Calculated properties

Q: What does TASK give for interstitial H near the interface of Hf0.5Zr0.5O2/SiO2 on Si(001) (0.7 Å into the amorphous SiO2 from interface 2, the first interface of SiO2 with Hf0.5Zr0.5O2, bonded to 1 O at charge +1, bonded to 1 Si at charge -1) (remark: one site in one model; one charge is only metastable; includes a wider rearrangement of the stack; its depth differs with its charge; the same calculation in HSE06 missed its lab check)?
A: The trap energy E_T − E_V for the +1/-1 transition, referenced to the Si valence band is -0.38 eV.

Task: estimate the HISS result for a Si vacancy near the interface of a HfO2/SiO2 stack on Si(110) (6.5 Å inside the Si from Si/SiO2 interface 1 (top (110) face of Si), site with 4 bonds to Si) (remark: one site in one model; one charge is only metastable; a nearby site is lower; a lower state of another sort isn't counted; the same calculation in HSE06 missed its lab check).
Answer: trap energy E_T − E_V for the +2/+1 transition, referenced to the Si valence band -0.12 eV

Q: What does DFT-r2SCAN give for P on Si's site with added H near the SiO2/Si(001) interface, model 3 (7.7 Å from interface 1 on the Si side) (remark: one site in one model; the passivant doesn't stay bonded at the defect; its depth differs with its charge; the same calculation in HSE06 missed its lab check)?
A: The trap energy E_T − E_V for the +2/0 transition, referenced to the Si valence band is 0.07 eV.